At the r2SCAN level, orthorhombic AlFe2Sc2 (space group No. 71) shows a compression modulus of 84 GPa. According to r2SCAN, tetragonal In2Ba4O (space group No. 141) has a compression modulus of 32 GPa. At the r2SCAN level, ZrCuGa (space group P63/mmc) shows a compression modulus of 132 GPa. According to r2SCAN, Ti2BiSb3 (space group Fmm2) has a compression modulus of 90 GPa. According to r2SCAN, TiMo (space group Imma) has a compression modulus of 172 GPa. At the r2SCAN level, orthorhombic Sn6Au4K (space group No. 70) shows a compression modulus of 64 GPa. According to r2SCAN, monoclinic InRhBa (space group No. 12) has a compression modulus of 36 GPa. According to r2SCAN, orthorhombic ScY5La6 (space group No. 71) has a compression modulus of 32 GPa. At the r2SCAN level, hexagonal Al3MgSc5 (space group No. 193) shows a compression modulus of 71 GPa. According to r2SCAN, cubic Pd4MgLa (space group No. 216) has a compression modulus of 118 GPa. According to r2SCAN, MnTa2Se4 (space group C2/m) has a compression modulus of 81 GPa. At the r2SCAN level, La4PdAl12 (space group Im-3m) shows a compression modulus of 76 GPa. According to r2SCAN, orthorhombic SnCrZnSe4 (space group No. 74) has a compression modulus of 65 GPa. According to r²SCAN+U, tetragonal MnCa2O3 (space group No. 139) has a compression modulus of 125 GPa. According to r2SCAN, Pd2AgSb2 (space group C2/m) has a compression modulus of 102 GPa. According to r2SCAN, orthorhombic Hf2YP3 (space group No. 71) has a compression modulus of 129 GPa.